{"formula": "Ag3SbSe3", "sg": "R-3", "case": "Se_Sb[0] defect, 28-atom simulation cell", "xc": "DFT (PBEsol)", "mean outward displacement of first-shell atoms from the defect site [Å]": -0.095, "displacement d_max of the most displaced host atom [Å]": 0.176}